| Compound | Symmetry | System | Method | Remark | Result |
|---|---|---|---|---|---|
| TiF2 adsorbed on Al-terminated γ-TiAl(110) precovered with 17.5 Al per nm² | - | slab cell with a surface area of 1.37 nm² | RPBE//rev-vdW-DF2 | the same calculation in rev-vdW-DF2 missed its lab check on clean surfaces; may include the slab's own magnetism | weakening of adsorption relative to the clean surface (positive if weaker) 0.44 eV |
| gaseous Mo(CO)4(PMe3) | - | name: tetracarbonyl(trimethylphosphine)molybdenum | binary-encounter-Bethe (BEB) theory on G0W0 levels//ωB97X-D3(BJ) | not checked against measurements | peak electron-impact TICS 32.4 Å²; electron energy at the peak of the ionisation cross section 77 eV |
| SiH2(NEt2)2 adsorbed on Ge(100)-(2×1), with one H on each dimer atom | - | coverage 0.39 per nm², intact | r²SCAN+rVV10 | - | shortest nonbonded distance from Si of the adsorbed species to H of the substrate surface 2.79 angstrom |
| hydroxylated m-HfO$_2$($\bar{1}$11) slab with 2.3 singly coordinated and 2.3 bridge-bonded OH groups per nm² of surface | - | Cl atom (in Cl3Ge; bonded to Ge) of reacted GeCl4 (split into Cl3Ge (on Hf and O) and Cl (on Hf)), at a coverage of 0.76/nm² | r²SCAN on r²SCAN+rVV10 geometries | other products may be lower | Bader effective charge of chlorine in the ground state -0.54 e; Bader charge of Cl with the core hole (hole charge included) 0.11 e; extra electrons in the adsorbate's Bader volumes with the core hole relative to the ground state (overestimate of charge transfer) 0.23 |
| adsorbate-free Au(111) surface | - | ordered monolayer of the alcohol C12H26O (R-OH → RO* + ½ H2, R = dodecyl), 3.92 molecules/nm², 2 per cell | BEEF-vdW on rev-vdW-DF2 geometries | not checked against measurements; without the herringbone reconstruction | grafting energy per molecule from the vapour onto the ungrafted surface (favourable when negative) 0.48 eV; substrate work function before coating 5.39 eV |
| glassy GeSe$_2$ | - | reaction Se-Se + CH3OH → Se-OCH3 + H-Se of one molecule with one Se-Se bond, at one 2.38 Å bond picked for a low transition state, with the attacked Se bonded to 1 Ge and 1 Se, and the leaving Se to 1 Ge and 1 Se at an angle of 96° to the bond | rev-vdW-DF2 on r²SCAN+rVV10 geometries | the same calculation in r2SCAN+rVV10 missed its lab check on reaction energies; a learned potential made the glass; counted from a lower form of the glass | reaction energy relative to the gas-phase molecule and the pristine glass (negative = exothermic) 0.87 eV |
| wurtzite AlN | P63mc | Si on Al's site next to Ti on Al's site, charge +1, C1 symmetry | PBEsol at r²SCAN's lattice | - | mean Si–N distance (defect Si to 4 N neighbours) 1.772 angstrom |
| Ga on Si's site near the interface of SiO2 on the polar faces of Al0.25Ga0.75N | - | 1.2 Å into the amorphous SiO2 from interface 2, the N face, (000-1), of Al0.25Ga0.75N against SiO2, at a site bonded to 1 N + 3 O | DFT-HSE06 | one site in one model; this method missed its lab check | A$_{iso}$(17O) of the atom with the highest spin population, q = 0 -53.9 MHz |
| adsorbate-free Cu(100) surface | - | ordered monolayer of the carboxylic acid C12H22O2 (R-COOH → RCOO* + ½ H2, R = undec-10-enyl) | BEEF-vdW on rev-vdW-DF2 geometries | not checked against measurements; a small difference, which magnifies errors | reaction energy per additional molecule as coverage goes from 3.94 to 4.51 nm⁻² (negative if favourable) -2.6 eV; reaction energy per additional molecule as coverage goes from 4.51 to 5.26 nm⁻² (negative if favourable) 0.4 eV |
| the reaction Hf(CH3)2* → Hf(CH3)* + CH3* on Hf/N-terminated HfN(100) | - | - | harmonic transition-state theory on r²SCAN+rVV10//rev-vdW-DF2 | the same calculation in rev-vdW-DF2 missed its lab check on barriers | log10 of the forward rate constant in s⁻¹ at 200 °C -1.7; log10 of the forward rate constant in s⁻¹ at 300 °C 0.8; log10 of the forward rate constant in s⁻¹ at 400 °C 2.6; log10 of the reverse rate constant in s⁻¹ at 300 °C, per site at unit coverages 7.0 |
| gas–solid reaction Mo(C$_6$H$_6$)$_2$(g) + 2 SiH$_3$CH$_3$(g) → MoSi$_2$(s) + 2 C$_6$H$_6$(g) + C$_2$H$_4$(g) + 4 H$_2$(g), written per Mo(C$_6$H$_6$)$_2$ molecule | - | - | RPBE//rev-vdW-DF2 | this method missed its lab check, putting depositions too far uphill | electronic energy of reaction -1.45 eV; reaction Gibbs energy at 200 °C with all gaseous species at partial pressures of 1 bar -3.96 eV; reaction Gibbs energy at 300 °C with all gaseous species at partial pressures of 1 bar -4.42 eV; reaction Gibbs energy at 400 °C with all gaseous species at partial pressures of 1 bar -4.88 eV |
| glassy ZrSiO$_4$ | - | reaction Si-O + H2 → Si-H + H-O of one molecule with one Si-O bond, for one 1.59 Å Si–O bond chosen for a low-energy transition state, attacked Si bonded to 4 O, leaving O bonded to 1 Si and 1 Zr with a bond angle of 126° | r²SCAN+rVV10 | not checked against measurements; a learned potential made the glass; the search is unsure in glasses with a metal | initial-state energy (molecule next to the bond) referenced to the free gas and the bare glass 0.07 eV |
| hexagonal La2O3 | P-3m1 | Al on La's site next to a vacancy of O, charge +1, spin 1/2, on the O site with 6 La at a mean 2.73 Å, about Cs symmetry, nucleus: La with 6 O at 2.34 to 2.70 Å, with the most spin | DD-PBE0 on HSE06 geometries | - | integrated spin magnetization in the atom's Voronoi volume 0.179 electrons |
| Si(111) surface, reconstructed (2×2) with adatoms and rest atoms and initially bare, after adsorbing 7.8 HF per square nanometre | - | removal of one surface atom as SiF2(g), 1.53 nm² slab cell | HSE06//r²SCAN+rVV10 | not checked against measurements; a rebuilt layer, which a real surface needn't reach; an upper bound | energy required for removal at the least strongly held site found, any ligands being taken from the surface 1.26 eV |
| the aqueous cleavage of the Si-C bond of SiF3-C2H5 (a cluster model of a low-k film, as made or after a plasma) by OH⁻ | - | 3 further explicit waters, etchant at 1 mol/L, associative path | ωB97M-V/C-PCM//B3LYP-D4 | this method missed its lab check; the change with temperature is unreliable | decadic logarithm of the Eyring–Polanyi rate per bond in s⁻¹ at 80 °C with etchant at 1 mol dm⁻³ -8.0 |
| the reaction HCOOH* → COOH* + H* on Mo(110) precovered with 1.1 PhMe per nm² | - | 1.75 nm² cell | optB88-vdW//rev-vdW-DF2 | the same calculation in rev-vdW-DF2 missed its lab check on clean surfaces' barriers; the barrier may be too high, as the path starts above the reactants' lowest state | energy barrier for the surface reaction from the adsorbed initial state 0.44 eV; reverse activation energy relative to the separately adsorbed products 0.84 eV |